Simulation summary

crystal, space group, method, ΔEf [eV atom⁻¹]
Ni₁₆O₃₁F, "P3m1, #156", DFT-r2SCAN, -0.90
Cu₂ZrTiO₆, "C2/c, #15", DFT-r2SCAN, -2.32